Calculated properties

Within PBEsol, LiCaTeI in No. 160 (remark: doubtful: two programs disagree under PBEsol) is found to have an orientationally averaged effective hole mass (harmonic average) of 4.276 m₀. Within PBEsol, CaMg2PAs in No. 156 is found to have an orientationally averaged effective hole mass (harmonic average) of 0.291 m₀, a shear modulus (VRH average) of 40.55 GPa, a VRH Young's modulus of 98.23 GPa, an elastic stiffness coefficient c11 of 114.2 GPa and an elastic stiffness coefficient c12 of 38.38 GPa.